{"formula": "non-crystalline Al2O3 carrying 7.2 OH per nm² of surface", "case": "Mo atom (bonded to 5 Cl, and to O of the surface) of intact adsorbed MoCl5, surface concentration Γ = 0.90 nm⁻²", "xc": "r2SCAN+rVV10", "remark": "one small patch, and a learned potential made the glass; the surface is metastable, as it has a lower form", "shortest bond length Mo-Cl [Å]": 2.23, "longest bond length Mo-Cl [Å]": 2.37, "bond length Mo-O (to the surface) [Å]": 2.09, "height above the adsorbate-free surface's top heavy atom [Å]": 1.1}